{"formula": "pekovite (SrSi2B2O8)", "case": "(100) slab, terminated by O (out of 3 O) over 2 B, 2 O (out of 3 O), 2 O, Sr, 2 O, 2 Si, O, O, 2 Si, 2 O, Sr, 2 O and 3 O", "xc": "DFT-r2SCAN", "shift of the outer O atoms toward the vacuum, relative to the slab midplane [angstrom]": -0.13}
{"formula": "C20H28N4NiO14", "sg": "P-1, #2", "case": "(1-10) slab, terminated by H over H2N (out of CH4ON), 2 C (out of C4H), C2H (out of C4H), CH2O (out of CH4ON), HO and N", "xc": "r2SCAN+rVV10", "shift of the outer H atoms toward the vacuum, relative to the slab midplane [angstrom]": -0.67}
{"formula": "NbRuP", "sg": "Pnma", "case": "(001) surface, ending in Ru over P", "xc": "DFT-r2SCAN", "shift of the outer Ru atoms toward the vacuum, relative to the slab midplane [angstrom]": -0.23}
{"formula": "SrMgSbF", "sg": "P4/nmm", "case": "(101) surface, ending in Sb over MgF", "xc": "DFT-r2SCAN", "shift of the outer Sb atoms toward the vacuum, relative to the slab midplane [angstrom]": 0.15}
{"formula": "BaMgGe", "sg": "P4/nmm", "case": "(101) surface, ending in Ba over Mg", "xc": "DFT-r2SCAN", "shift of the outer Ba atoms toward the vacuum, relative to the slab midplane [angstrom]": -0.09}
{"formula": "TaCrP", "sg": "Pnma, #62", "case": "(100) slab, terminated by P over Cr", "xc": "DFT-r2SCAN", "shift of the outer P atoms toward the vacuum, relative to the slab midplane [angstrom]": 0.01}
{"formula": "half-Heusler MgPtSb", "sg": "F-43m", "case": "(110) surface, ending in MgPtSb over MgPtSb", "xc": "DFT-r2SCAN", "shift of the outer Mg atoms toward the vacuum, relative to the slab midplane [angstrom]": -0.12, "shift of the outer Pt atoms toward the vacuum, relative to the slab midplane [angstrom]": -0.20, "shift of the outer Sb atoms toward the vacuum, relative to the slab midplane [angstrom]": 0.10}
{"formula": "ScIr3Si7", "sg": "R-3c, #167", "case": "(0001) slab, terminated by a half-occupied layer of Sc over 3 Si", "xc": "DFT-r2SCAN", "shift of the outer Sc atoms toward the vacuum, relative to the slab midplane [angstrom]": -0.42}
{"formula": "TiCuGe", "sg": "Pnma, #62", "case": "(001) slab, terminated by Cu over Ge", "xc": "DFT-r2SCAN", "shift of the outer Cu atoms toward the vacuum, relative to the slab midplane [angstrom]": -0.09}
{"formula": "α-CoSn3", "case": "(110) slab, terminated by Sn over Sn and Co", "xc": "DFT-r2SCAN", "shift of the outer Sn atoms toward the vacuum, relative to the slab midplane [angstrom]": 0.09}
{"formula": "GdNiP", "sg": "P6_3/mmc, #194", "case": "(10-10) slab, terminated by a half-occupied layer of Gd over NiP", "xc": "DFT-r2SCAN", "shift of the outer Gd atoms toward the vacuum, relative to the slab midplane [angstrom]": -0.27}
{"formula": "Ba2SnS3F2", "sg": "Pnma, #62", "case": "(001) slab, terminated by 2 S over a half-occupied layer of Ba and S", "xc": "DFT-r2SCAN", "shift of the outer S atoms toward the vacuum, relative to the slab midplane [angstrom]": 0.14}